1. C14H12F4At2N2 [P21/c]: r2SCAN+D4 (remark: doubtful: it includes the strain energy of another functional's geometry) ΔEf -0.29 eV/atom
2. Cu1 Hf1 Li1 Sn4 Ti1 [Pmm2]: r²SCAN ΔEf -0.21 eV/atom
3. Pt4 S4 Se6 Ti1 [P3m1]: LDA (remark: doubtful: it includes the strain energy of another functional's geometry) ΔEf -0.62 eV/atom
4. Ca3 Cr1 Hf1 O7 [I4mm]: PBEsol ΔEf -2.90 eV/atom